First-principles data

| compound | space group | system | theory | remark | total density-of-states effective mass at 300 K [mₑ] | band-edge effective density of states at T = 300 K [×10¹⁹ per cm³] | modelled thermoelectric power at 1 × 10¹⁸ carriers/cm³ and 300 K [μV/K] | modeled (S²σ)_max at 300 K [μW/(cm K²)] | high-frequency dielectric constant ε_∞ | static dielectric constant ε_0 |
|---|---|---|---|---|---|---|---|---|---|---|
| zinc-blende CdSe | F-43m | holes | PBEsol on HSE06 bands with spin–orbit coupling | - | 1.1 | 2.8 | 480 | 11 | 6.40 | 9.9 |
| CdZnTe2 | P-4m2 | CB electrons | PBEsol on HSE06 bands with spin–orbit coupling | - | 0.11 | 0.091 | -210 | 9.3 | 7.30 | 10.1 |
| MgZn7Se8 | F-43m | p-type carriers | PBEsol on HSE06 bands with spin–orbit coupling | - | 1.1 | 2.9 | 460 | 8.8 | 5.90 | 9.0 |
| MgZnO2 | Pmc2_1 | p-type carriers | PBEsol on HSE06 bands with spin–orbit coupling | - | 6.3 | 39 | 690 | 11 | 3.20 | 7.1 |
| GaAl3As4 | P-43m | CB electrons | PBEsol on HSE06 bands | - | 0.16 | 0.16 | -210 | 14 | 8.80 | 10.8 |
| Ga3AlN4 | Cm | holes | PBEsol on HSE06 bands with spin–orbit coupling | - | 2.1 | 7.5 | 580 | 30 | 4.80 | 9.3 |
| Sn3GeO8 | Immm | p-type carriers | PBEsol on HSE06 bands | - | 1.5 | 4.5 | 490 | 3.9 | 4.10 | 13.5 |
| 4H-silicon carbide | - | CB electrons | PBEsol on HSE06 bands | The power factor isn't converged with the carriers' mesh of wavevectors | 0.76 | 1.7 | -400 | 89 | 6.40 | 9.8 |
| CdZn7Se8 | F-43m | electrons | PBEsol on HSE06 bands | - | 0.13 | 0.12 | -210 | 5.3 | 6.20 | 9.4 |
| Ga3AlP4 | P-43m | CB electrons | PBEsol on HSE06 bands with spin–orbit coupling | - | 1.3 | 3.8 | -460 | 35 | 8.70 | 10.8 |
| rhombohedral indium monoselenide | - | p-type carriers | PBEsol on HSE06 bands with spin–orbit coupling | - | 0.58 | 1.1 | 390 | 8.9 | 7.10 | 9.6 |
| Ge2SeS | P2_1/m | CB electrons | PBEsol on HSE06 bands with spin–orbit coupling | - | 2.2 | 8.1 | -560 | 19 | 11.9 | 19.5 |
| stannite CZGS | - | p-type carriers | PBEsol on HSE06 bands with spin–orbit coupling | - | 1.2 | 3.1 | 500 | 21 | 7.50 | 10.0 |
| ilmenite-type ZnGeO3 | R-3 | electrons | PBEsol on HSE06 bands | - | 0.27 | 0.35 | -280 | 3.9 | 3.90 | 15.1 |
| orthorhombic magnesium silicon nitride | - | p-type carriers | PBEsol on HSE06 bands | - | 3.0 | 13 | 590 | 14 | 3.90 | 8.3 |